Computed values

[band alignment in G0W0 (on r²SCAN's bands)] (011̄1)-oriented hexagonal lanthanum oxysulfide surface: G0W0 ionization potential of the most stable surface = 6.22 eV, depth of the G0W0 conduction band minimum below the vacuum level at the most stable surface = 1.53 eV
[band alignment in G0W0 (on r²SCAN's bands)] Ba2Sr2O(O2)3 [P4/m], (120) surface (remark: a learned potential puts a cut that couldn't be used 0.07 J/m² lower; the crystal distorts in a learned potential): G0W0 ionization potential of the most stable surface = 4.91 eV, depth of the G0W0 quasiparticle conduction band edge below the vacuum level = -0.18 eV
[band alignment in G0W0 (on r²SCAN's bands)] AlGeH3CO3 [R-3], (0001) surface: G0W0 ionization potential of the most stable surface = 8.03 eV, depth of the G0W0 conduction band minimum below the vacuum level at the most stable surface = 0.42 eV
[band alignment in G0W0 (on r²SCAN's bands)] (0001)-oriented Li₂CaOS surface [P6₃/mmc, #194] (remark: from the mean of two faces 0.7 eV apart; about 0.6 eV more on a face of like energy): G0W0 ionization potential of the most stable surface = 5.90 eV, depth of the G0W0 conduction band minimum below the vacuum level at the most stable surface = -0.04 eV
[band alignment in G0W0 (on r²SCAN's bands)] (101̄4)-oriented ordered Ba₀.₅Sr₀.₅O surface [R3̄m, #166]: G0W0 ionization potential of the most stable surface = 4.85 eV, depth of the G0W0 quasiparticle conduction band edge below the vacuum level = 0.24 eV
[band alignment in G0W0 (on r²SCAN's bands)] (0001)-oriented SrLaO(OH)Se surface [R3̄m, #166]: G0W0 ionization potential of the most stable surface = 3.78 eV, depth of the G0W0 quasiparticle conduction band edge below the vacuum level = -0.11 eV
[band alignment in G0W0 (on r²SCAN's bands)] (0001)-oriented Ba₂SF₂ surface [P3̄m1, #164]: G0W0 ionization potential of the most stable surface = 5.91 eV, depth of the G0W0 conduction band minimum below the vacuum level at the most stable surface = 0.35 eV
[band alignment in G0W0 (on r²SCAN's bands)] (0 1 0)-oriented Sr₂AlHF₆ surface [Pnma, #62]: G0W0 ionization potential of the most stable surface = 8.12 eV, depth of the G0W0 conduction band minimum below the vacuum level at the most stable surface = -0.36 eV